Task: estimate the r²SCAN result for LaYNiCu (F-43m, cubic).
Answer: bare plasma frequency ωpl 4.55 eV, Fermi velocity vF (rms) 4.66 ×10⁵ m/s and ρ0λ product 11.8 ×10⁻¹⁶ Ω m²

Task: estimate the r²SCAN result for Ta2Nb3C4 (C2/m, monoclinic).
Answer: bare plasma frequency ωpl 3.87 eV, Fermi velocity vF (rms) 5.10 ×10⁵ m/s, ρ0λ product 17.5 ×10⁻¹⁶ Ω m², lowest free-carrier plasma energy 3.35 eV, ħω_p (max) 4.39 eV and ρλ along the most favorable axis 14.1 ×10⁻¹⁶ Ω m²